Compound  Case  Functional  Shortest bond from adsorbate C to surface Rh [Å]
hexafluorobutadiene adsorbed on bare Rh(111)  non-dissociative adsorption, θ = 1.01 nm⁻²  vdW-DF2  2.08